Mo2 Si1 (112) surface in I4/mcm
functional: DFT (r2SCAN)
work function φ: 4.16 eV